| Crystal | Theory | Remark | Result |
|---|---|---|---|
| a single Ti adatom at a B step (with a triangular microfacet) of Rh(111) | transition-state theory on r2SCAN+rVV10 with PBEsol's prefactor | this method missed its lab check on barriers; the slab's magnetism may be an artefact; the prefactor is assumed, and may be tenfold off | push-out rate per path for descending the step at 25 °C 5.6e+08 s⁻¹; push-out rate per path for descending the step at 100 °C 3.1e+09 s⁻¹; push-out rate per path for descending the step at 250 °C 2.2e+10 s⁻¹; push-out rate per path for descending the step at 400 °C 6.6e+10 s⁻¹ |
| isolated Ta atom adsorbed at the B-type ledge of Pt(111) (triangular microfacet geometry) | transition-state theory on PBEsol | the same calculation in r2SCAN+rVV10 missed its lab check on barriers; the adatom is metastable, as it's lower once it enters or rearranges the surface; the prefactor is assumed, and may be tenfold off; only a scale, as the barrier is under 3 kT | push-out rate per path for descending the step at 100 °C 2.3e+11 s⁻¹; push-out rate per path for descending the step at 250 °C 4.9e+11 s⁻¹; push-out rate per path for descending the step at 400 °C 7.5e+11 s⁻¹ |
| isolated Ag atom adsorbed at the B-type ledge of Au(111) (triangular microfacet geometry) | transition-state theory on RPBE with r2SCAN+rVV10's prefactor | the same calculation in r2SCAN+rVV10 missed its lab check on barriers; the prefactor is assumed, and may be tenfold off | push-out rate per path for descending the step at 25 °C 2e+06 s⁻¹; push-out rate per path for descending the step at 100 °C 3e+07 s⁻¹; push-out rate per path for descending the step at 250 °C 6.4e+08 s⁻¹; push-out rate per path for descending the step at 400 °C 3.5e+09 s⁻¹ |